Calculated properties

With DFT-r2SCAN, we obtain for intermetallic ScNi4Tl in F-43m a net spin moment of 0.0 μB/atom. Calculations on NiGe2 (nickel digermanide) in Cmce with DFT-PBEsol yield a net spin moment of 0.0 μB/atom. Calculations on intermetallic Th2PaPt4 in I-42d with DFT-r2SCAN yield a net spin moment of 0.0 μB/atom. Calculations on K4ZnO3 in C2/m with DFT-r2SCAN yield a net spin moment of 0.0 μB/atom. With DFT-r2SCAN, we obtain for Ta3GaB4 in P-6m2 a net spin moment of 0.0 μB/atom. With r2SCAN+D4, we obtain for the mercury aluminum sulfide HgAlS2 in C2/m a net spin moment of 0.0 μB/atom. With rev-vdW-DF2, we obtain for KAs4O6I in P6/mmm a net spin moment of 0.0 μB/atom. With DFT-r2SCAN, we obtain for the barium bismuth tantalum oxide Ba2BiTaO6 in R-3 a net spin moment of 0.0 μB/atom. Calculations on YHBr in R-3m with DFT-PBE yield a net spin moment of 0.0 μB/atom. With DFT-PBEsol, we obtain for intermetallic PdAuCd2 in Fm-3m a net spin moment of 0.0 μB/atom. With DFT-r2SCAN, we obtain for the lead platinum selenide PbPtSe in R3 a net spin moment of 0.0 μB/atom. With DFT-PBE, we obtain for SrSi2 (strontium disilicide) in P6/mmm a net spin moment of 0.0 μB/atom.